Q: What does r2SCAN+rVV10 give for C8H12CuN6O6 (P-1, #2)?
A: The effective mass of electrons is 30.00 m0.

Q: What does hybrid DFT (HSE06) give for Cs2NbBrCl6 (P-1, #2)?
A: The theoretical electronic band gap is 1.53 eV.

Q: What does DFT (r2SCAN) give for CaScPd2Ga2 (P-3m1)?
A: The g(E_F) is 0.60 per eV per atom.

Q: What does r2SCAN+U give for SrMg14MnO16 (Pmmm, #47)?
A: The mean Bader atomic volume of strontium is 12.9 Å3, the mean Bader atomic volume of magnesium is 4.7 Å3, the mean Bader atomic volume of manganese is 9.0 Å3 and the mean Bader atomic volume of oxygen is 14.6 Å3.

Q: What does r2SCAN+rVV10 shifted to the HSE06 gap give for Na3La2ScSe6 (C2/m, #12)?
A: The threshold energy for direct absorption of 1 per micrometer is 3.21 eV, the theoretical absorption threshold measured from the band-gap energy is 0.53 eV, the threshold energy for direct absorption of 10 per micrometer is 3.36 eV, the 589 nm absorption coefficient due to k-conserving transitions is 0.00 per μm and the ideal solar cell efficiency for a 0.5 μm thick absorber with direct absorption only is 2.6 %.

Task: estimate the DFT (r2SCAN) result for Er4Ni13C4 (Cmmm).
Answer: mean Bader atomic volume of erbium 14.4 Å3, mean Bader atomic volume of nickel 12.8 Å3 and mean Bader atomic volume of carbon 9.3 Å3

Task: estimate the r2SCAN+rVV10 result for C7H7LaN2O8 (P-1, #2).
Answer: in-plane m_e* 9.3 m0, DOS effective mass m_d* of the conduction band 7.0 m0, 300 K effective density of conduction-band states N_C 4.7e+20 cm⁻³, energy separation between the two lowest conduction bands 0.10 eV, hole effective mass m_h* 30 m0 and hole effective mass parallel to the layers 28 m0

Task: estimate the DFT (r2SCAN) result for LaNiGa2 (Cmmm, #65).
Answer: La 5d orbital occupancy per atom 2.1, centroid of the occupied La 5d PDOS (E_F = 0) -2.21 eV, La 4f orbital occupancy per atom 0.2, centroid of the occupied La 4f PDOS (E_F = 0) -1.43 eV, Ni 3d orbital occupancy per atom 8.8 and centroid of the occupied Ni 3d PDOS (E_F = 0) -1.92 eV

Q: What does r2SCAN+rVV10 give for La5PtTe4 (I4/mmm, #139)?
A: The mean interband ε″ (800–2500 nm) is 18.

Task: estimate the r2SCAN shifted to the HSE06 gap result for YMgGaS4 (Imma, #74).
Answer: theoretical absorption threshold measured from the band-gap energy 0.20 eV, threshold energy for direct absorption of 10 per micrometer 3.60 eV, 589 nm absorption coefficient due to k-conserving transitions 1.0 per μm and ideal solar cell efficiency for a 0.5 μm thick absorber with direct absorption only 20.7 %

Task: estimate the DFT (r2SCAN) result for SrPd3Ag2 (P6/mmm, #191).
Answer: ε_1 at 633 nm -5.3 and absorptive part ε_2 of the complex permittivity for 633 nm light 17

Task: estimate the hybrid DFT (HSE06) result for orthorhombic CuTa2O6 (Pmmm, #47).
Answer: maximum absolute site-projected moment within Cu spheres 0.76 μB

Q: What does DFT (r2SCAN) give for Ho2Re3Si5 (P4/mnc, #128)?
A: The ρλ along the worst axis is 75.5 ×10⁻¹⁶ Ω m².

Task: estimate the r2SCAN+rVV10 shifted to the HSE06 gap result for Rb2VSeS2 (C2/m, #12).
Answer: refractive index at 589 nm for light polarized along b 2.05, n_a(589 nm) 2.33 and n(589 nm, E ⊥ ab) 2.58

Q: What does hybrid DFT (HSE06) give for Rb2P2S6 (Immm)?
A: The theoretical electronic band gap is 2.74 eV.

Task: estimate the r2SCAN+rVV10 result for BaEuAsI (R3m, #160).
Answer: J_s 0.56 T and P(E_F) 93 %

Task: estimate the DFT (r2SCAN) result for AuRh2Se4 (Fd-3m, #227).
Answer: 400–700 nm absorption cross section per volume of a sphere in water in the small-particle limit 14 μm²/μm³ and 700–1350 nm absorption cross section per volume of a sphere in water in the small-particle limit 4.2 μm²/μm³

Task: estimate the DFT (r2SCAN) result for Mn2P2S7 (C2, #5).
Answer: K_0 26 GPa

Task: estimate the DFT (r2SCAN) result for Li3SbS4 (I-42m).
Answer: m_h (∥ ab) 2.0 m0 and hole eff. mass (c direction) 1.6 m0

Task: estimate the DFT (r2SCAN) result for Mg5Au4Ga4 (I4/m, #87).
Answer: Au 5d orbital occupancy per atom 9.7, centroid of the occupied Au 5d PDOS (E_F = 0) -5.46 eV, Ga 4s orbital occupancy per atom 1.4, centroid of the occupied Ga 4s PDOS (E_F = 0) -6.14 eV, Ga 4p orbital occupancy per atom 2.5 and centroid of the occupied Ga 4p PDOS (E_F = 0) -4.11 eV

Task: estimate the hybrid DFT (HSE06) result for Sr2FeIrO6 (P2_1/c, #14).
Answer: maximum absolute site-projected moment within Fe spheres 4.00 μB, maximum absolute site-projected moment within Ir spheres 0.98 μB and maximum absolute site-projected moment within O spheres 0.23 μB

Task: estimate the r2SCAN+rVV10 result for C20H36Sn2 (P-1, #2).
Answer: elastic constant C44 5.9 GPa, elastic constant C55 8.4 GPa, elastic constant C66 6.8 GPa, elastic constant C14 -0.1 GPa, elastic constant C15 2.6 GPa and elastic constant C16 -4.8 GPa

Task: estimate the DFT (r2SCAN) result for RhPt4Cu7 (P-3m1).
Answer: abs(m_spin) on Rh (SOC) 0.55 μB and total spin magnetic moment with spin-orbit coupling 0.67 μB per formula unit

Q: What does DFT (r2SCAN) give for the 121Sb Mössbauer spectrum of Sc6SbSe4 (Cmcm)?
A: The Sb isomer shift relative to InSb is 1.90 mm/s, the quadrupole coupling eQV_zz at the Sb site is 3.70 mm/s, the V_zz(Sb) is -8.44 ×10²¹ V/m² and the antimony electric field gradient (EFG) asymmetry parameter is 0.89.